Within GGA-PBEsol, SrZnAs (C2/m) is found to have a hole mass (harmonic mean over directions) of 0.476 m_e, a shear modulus (Hill average) of 25.32 GPa, a Young's modulus (Hill average) of 65.05 GPa, a Poisson's ratio (Hill average) of 0.285 and a longitudinal speed of sound in a polycrystal of 4.044 km/s.
Within r²SCAN, cubic Ba1 O6 Sr1 Ta1 Tl1 (F4̄3m, #216) (remark: doubtful) is found to have a hole mass (harmonic mean over directions) of 0.626 m_e.
hexagonal Cd1 Pb1 S1 Se1 (P6₃mc, #186) was studied in GGA-PBEsol, where its hole mass (harmonic mean over directions) equals 0.765 m_e.
KAgZn3SO3 (Cm) was studied in SOGGA (remark: doubtful), where its hole mass (harmonic mean over directions) equals 0.520 m_e.
Within optB86b-vdW, rhombohedral I1 S1 Sc1 (R3̄m, #166) is found to have a hole mass (harmonic mean over directions) of 0.699 m_e.
Within PBEsol+U, orthorhombic Ba1 Cu1 Li1 O4 Sr1 (Pmmm, #47) (remark: doubtful: the gap is so narrow that the bands may be inverted) is found to have a hole mass (harmonic mean over directions) of 1.028 m_e.
monoclinic Ga1 O5 Sr1 Ta1 (C2/c, #15) was studied in GGA-PBEsol, where its hole mass (harmonic mean over directions) equals 2.490 m_e, its shear modulus (Hill average) equals 49.63 GPa, its Young's modulus (Hill average) equals 129.8 GPa, its Poisson's ratio (Hill average) equals 0.307 and its longitudinal speed of sound in a polycrystal equals 5.282 km/s.
Within r²SCAN, triclinic Al1 Ga1 Hg1 Se3 Te1 (P1, #1) is found to have a hole mass (harmonic mean over directions) of 0.353 m_e, a highest zone-centre vibration of the computed cell of 358.6 cm⁻¹ and an energy of mixing from HgGaAlTe4 and HgGaAlSe4 in the I-4 structure of 8.059 meV/atom.
trigonal Ir1 Na1 S2 (P3m1, #156) was studied in TASK, where its hole mass (harmonic mean over directions) equals 1.004 m_e.
BeCdZn2O4 (R3m) was studied in GGA-PBEsol, where its hole mass (harmonic mean over directions) equals 0.490 m_e.
Within BEEF-vdW, orthorhombic Br1 Cl2 I3 In2 Mg2 (Fmmm, #69) is found to have a hole mass (harmonic mean over directions) of 0.670 m_e and a highest zone-centre vibration of the computed cell of 315.4 cm⁻¹.
Within AK13, tetragonal Ba1 Bi1 Cd1 F1 (P4/nmm, #129) is found to have a hole mass (harmonic mean over directions) of 0.472 m_e.
Within GGA-PBEsol, Sr3CaSO3 (Amm2) is found to have a hole mass (harmonic mean over directions) of 0.710 m_e and a highest zone-centre vibration of the computed cell of 387.5 cm⁻¹.
orthorhombic K2 Li2 Sn1 Te4 (C222, #21) was studied in GGA-PBEsol, where its hole mass (harmonic mean over directions) equals 0.763 m_e, its shear modulus (Hill average) equals 3.95 GPa, its Young's modulus (Hill average) equals 10.68 GPa, its Poisson's ratio (Hill average) equals 0.353 and its longitudinal speed of sound in a polycrystal equals 2.093 km/s.
Na4HCl2Br (P2/m) was studied in r²SCAN, where its hole mass (harmonic mean over directions) equals 2.100 m_e.
Within GGA-PBEsol, monoclinic Cd1 Mg3 S2 Te2 (Pm, #6) is found to have a hole mass (harmonic mean over directions) of 0.402 m_e, a shear modulus (Hill average) of 14.44 GPa, a Young's modulus (Hill average) of 39.10 GPa, a Poisson's ratio (Hill average) of 0.354 and a longitudinal speed of sound in a polycrystal of 4.131 km/s.
Be3CdZn2Te6 (P3m1) was studied in OFR2, where its hole mass (harmonic mean over directions) equals 0.402 m_e.
ZrPtSSe3 (Pm) was studied in r²SCAN, where its hole mass (harmonic mean over directions) equals 0.520 m_e.
Within GLLB-SC, Ba4SSe3 (P4/mmm) is found to have a hole mass (harmonic mean over directions) of 0.614 m_e.
Within r²SCAN, BeMg3S2Te2 (R3m) is found to have a hole mass (harmonic mean over directions) of 0.480 m_e.
tetragonal Ge1 Mn1 Na2 S4 (I4̄, #82) was studied in HISS (remark: doubtful), where its hole mass (harmonic mean over directions) equals 1.868 m_e.
Within r²SCAN, SrBa3S4 (P4/mmm) is found to have a hole mass (harmonic mean over directions) of 0.620 m_e.
monoclinic As1 Cd2 P3 Si2 (C2, #5) was studied in GGA-PBEsol, where its hole mass (harmonic mean over directions) equals 0.224 m_e, its shear modulus (Hill average) equals 38.21 GPa, its Young's modulus (Hill average) equals 98.66 GPa, its Poisson's ratio (Hill average) equals 0.291 and its longitudinal speed of sound in a polycrystal equals 5.475 km/s.
Within SCAN+rVV10, hexagonal B1 Bi1 Ca3 O3 (P6₃/mmc, #194) is found to have a hole mass (harmonic mean over directions) of 0.507 m_e.
tetragonal Cs1 I5 In4 (I4/m, #87) was studied in LDA, where its hole mass (harmonic mean over directions) equals 0.510 m_e.
tetragonal Hg1 Na2 Se4 Si1 (I4̄2m, #121) was studied in r²SCAN, where its hole mass (harmonic mean over directions) equals 1.134 m_e and its highest zone-centre vibration of the computed cell equals 429.7 cm⁻¹.
Within r²SCAN, Li2NbPO6 (R-3) is found to have a hole mass (harmonic mean over directions) of 2.033 m_e.
Within r²SCAN, monoclinic Pb6 S3 Se2 Te1 (C2/m, #12) (remark: doubtful) is found to have a hole mass (harmonic mean over directions) of 0.147 m_e.
trigonal Ba1 O8 Sn1 V2 (P3̄m1, #164) was studied in PBEsol+U (remark: doubtful), where its hole mass (harmonic mean over directions) equals 2.039 m_e.
Within mBEEF, tetragonal Br4 Fr5 H1 (I4/m, #87) (remark: doubtful) is found to have a hole mass (harmonic mean over directions) of 3.402 m_e.
Tl2Ga3P3S3 (Pm) was studied in GGA-PBEsol, where its hole mass (harmonic mean over directions) equals 0.796 m_e, its shear modulus (Hill average) equals 18.47 GPa, its Young's modulus (Hill average) equals 48.61 GPa, its Poisson's ratio (Hill average) equals 0.316 and its longitudinal speed of sound in a polycrystal equals 3.624 km/s.
tetragonal Ga4 In1 Sb5 (I4̄m2, #119) was studied in r²SCAN (remark: doubtful: the gap is so narrow that the bands may be inverted), where its hole mass (harmonic mean over directions) equals 0.041 m_e.